First-principles data

HfS8V2Zr (space group C2/m, no. 12); PBE (remark: doubtful: it includes the strain energy of another functional's geometry); energy of mixing from HfVS4 and ZrVS4 in the P2/m structure -0.486 meV/atom